- Sr7RhRu8F48 (space group P1): r2SCANh volumetric mass density 4.76 g/cm³, energy above the lowest-energy combination of other phases 18 meV per atom
- SrCaGe (space group P4/nmm): DFT-r2SCAN volumetric mass density 3.28 g/cm³, energy above the lowest-energy combination of other phases 59 meV per atom, cohesive energy 3.26 eV atom⁻¹
- huntite-type neodymium ferroborate: r2SCAN+U volumetric mass density 4.45 g/cm³, energy above the lowest-energy combination of other phases 15 meV per atom
- CdSnSbP (space group I212121): r2SCAN+rVV10 volumetric mass density 5.40 g/cm³, cohesive energy 2.83 eV atom⁻¹
- Ag2HgSiSeS3 (space group Pmn21): r2SCAN+rVV10 volumetric mass density 5.67 g/cm³, energy above the lowest-energy combination of other phases 31 meV per atom, cohesive energy 3.36 eV atom⁻¹
- Ti2Sn3 (space group Fmmm): DFT-r2SCAN volumetric mass density 7.02 g/cm³, energy above the lowest-energy combination of other phases 253 meV per atom, cohesive energy 3.88 eV atom⁻¹, DOS at the Fermi level 0.43 per eV per atom
- PdAu6 (space group R-3m): DFT-PBEsol volumetric mass density 18.31 g/cm³, energy above the lowest-energy combination of other phases 30 meV per atom, DOS at the Fermi level 0.31 per eV per atom
- LaSbO (space group P21/m): DFT-r2SCAN volumetric mass density 6.42 g/cm³, energy above the lowest-energy combination of other phases 6 meV per atom, cohesive energy 5.58 eV atom⁻¹, DOS at the Fermi level 0.02 per eV per atom
- Na2AsS3 (space group C2/m): DFT-r2SCAN volumetric mass density 2.53 g/cm³, energy above the lowest-energy combination of other phases 12 meV per atom, cohesive energy 3.15 eV atom⁻¹
- beta-NiZn (space group Pm-3m): DFT-r2SCAN volumetric mass density 8.89 g/cm³, energy above the lowest-energy combination of other phases 11 meV per atom, cohesive energy 3.28 eV atom⁻¹, DOS at the Fermi level 0.38 per eV per atom
- TaIrSi (space group Pnma): r2SCAN+rVV10 volumetric mass density 15.24 g/cm³, energy above the lowest-energy combination of other phases -173 meV per atom, cohesive energy 7.80 eV atom⁻¹, DOS at the Fermi level 0.17 per eV per atom
- Ga2Ti7O6 (space group C2/m): DFT-r2SCAN volumetric mass density 5.34 g/cm³, energy above the lowest-energy combination of other phases -12 meV per atom, cohesive energy 6.04 eV atom⁻¹, DOS at the Fermi level 0.34 per eV per atom
- Rb4SrI6 (space group R-3c): r2SCAN+rVV10 volumetric mass density 3.90 g/cm³, energy above the lowest-energy combination of other phases 1 meV per atom, cohesive energy 3.05 eV atom⁻¹
- AuZr15O32 (space group I-42m): DFT-r2SCAN volumetric mass density 6.34 g/cm³, energy above the lowest-energy combination of other phases 91 meV per atom, cohesive energy 7.17 eV atom⁻¹
- Zr5Al3N (space group P63/mcm): DFT-r2SCAN volumetric mass density 5.53 g/cm³, energy above the lowest-energy combination of other phases 53 meV per atom, cohesive energy 5.68 eV atom⁻¹, DOS at the Fermi level 0.63 per eV per atom
- ThSc2Mg (space group Fm-3m): DFT-r2SCAN volumetric mass density 5.48 g/cm³, energy above the lowest-energy combination of other phases 175 meV per atom, cohesive energy 3.77 eV atom⁻¹, DOS at the Fermi level 1.66 per eV per atom
- Cd3Zn2TeSe4 (space group Cm): r2SCAN+rVV10 volumetric mass density 5.60 g/cm³, energy above the lowest-energy combination of other phases 23 meV per atom, cohesive energy 2.77 eV atom⁻¹
- Tm3N2 (space group P-3m1): r2SCAN+rVV10 volumetric mass density 10.55 g/cm³, DOS at the Fermi level 0.28 per eV per atom
- B2 ScRu (space group Pm-3m): DFT-r2SCAN volumetric mass density 7.45 g/cm³, energy above the lowest-energy combination of other phases -33 meV per atom, cohesive energy 5.71 eV atom⁻¹, DOS at the Fermi level 0.77 per eV per atom; vs observed: density 7.4 g/cm³ (B2)
- BaPuO3 (space group Pm-3m): DFT-r2SCAN volumetric mass density 8.41 g/cm³, energy above the lowest-energy combination of other phases 46 meV per atom, cohesive energy 6.05 eV atom⁻¹; vs observed: density 8.52 g/cm³ (cubic)
- double perovskite Ca2ScTaO6: DFT-r2SCAN volumetric mass density 5.48 g/cm³, energy above the lowest-energy combination of other phases -31 meV per atom, cohesive energy 6.80 eV atom⁻¹
- NaBiGeTe3 (space group P3m1): r2SCAN+rVV10 volumetric mass density 6.25 g/cm³, energy above the lowest-energy combination of other phases 32 meV per atom, cohesive energy 2.96 eV atom⁻¹
- InAl7Si16O40(O2)4 (space group P1): r2SCAN+rVV10 volumetric mass density 2.87 g/cm³, energy above the lowest-energy combination of other phases 103 meV per atom, cohesive energy 6.20 eV atom⁻¹
- BaSr7Mn4Ge8O4S24 (space group Cm): DFT-r2SCAN volumetric mass density 3.46 g/cm³, energy above the lowest-energy combination of other phases -1 meV per atom, cohesive energy 4.40 eV atom⁻¹
- La2HfSe5 (space group Pnma): r2SCAN+rVV10 volumetric mass density 7.18 g/cm³, energy above the lowest-energy combination of other phases -24 meV per atom, cohesive energy 5.66 eV atom⁻¹
- Gd2Os (space group Pnma): DFT-r2SCAN volumetric mass density 11.48 g/cm³, energy above the lowest-energy combination of other phases 65 meV per atom, cohesive energy 5.52 eV atom⁻¹, DOS at the Fermi level 0.71 per eV per atom
- Sc7SbS5 (space group Cmcm): r2SCAN+rVV10 volumetric mass density 4.03 g/cm³, energy above the lowest-energy combination of other phases 16 meV per atom, cohesive energy 5.53 eV atom⁻¹, DOS at the Fermi level 0.64 per eV per atom
- Rb2HgO2 (space group I4/mmm): r2SCAN+rVV10 volumetric mass density 5.67 g/cm³, energy above the lowest-energy combination of other phases -237 meV per atom, cohesive energy 2.81 eV atom⁻¹
- Ho3Te2 (space group Pnma): DFT-r2SCAN volumetric mass density 8.95 g/cm³, energy above the lowest-energy combination of other phases 3 meV per atom, DOS at the Fermi level 0.37 per eV per atom
- Na3W2N5 (space group I41): DFT-r2SCAN volumetric mass density 5.36 g/cm³, energy above the lowest-energy combination of other phases -15 meV per atom, cohesive energy 4.90 eV atom⁻¹
- SrAu2Ga (space group Pnma): DFT-r2SCAN volumetric mass density 10.34 g/cm³, energy above the lowest-energy combination of other phases 29 meV per atom, cohesive energy 3.52 eV atom⁻¹, DOS at the Fermi level 0.23 per eV per atom
- Ca3Ag2Cl8 (space group R-3m): DFT-r2SCAN volumetric mass density 2.91 g/cm³, energy above the lowest-energy combination of other phases 42 meV per atom, cohesive energy 3.77 eV atom⁻¹